Simulation summary

A (010) slab of Ta4Pd [Fmmm] (film thickness 9.0 Å) was studied in EAM (force field), where its surface energy equals 1.84 J/m².
Within PET-OMat-S (machine-learned potential), the (001) surface of TiGaAl [I41/amd] (6.0 Å film) is found to have a surface energy of 1.58 J/m².
Within HSE06, a (110) slab of Sc4Te4Se [C2/m] (film thickness 15.1 Å) (remark: doubtful: it includes the strain energy of another functional's geometry) is found to have a surface energy of 0.93 J/m².
Within PET-MAD-S 1.6+D3(BJ) (machine-learned potential), a (11-20) slab of KZnP [P63/mmc] (film thickness 8.1 Å) is found to have a surface energy of 0.78 J/m².